First-principles data

formula	symmetry	case	method	remark	substitution energy [eV]
HfRhNiZn	I-4m2	Zr substituting for Hf, 1 in 8	HSE	-	0.09
Ni3B	P1	Cu substituting for Ni (next to 3 B and 10 Ni), 1 in 24	AM05	doubtful: it includes the strain energy of another functional's geometry	0.40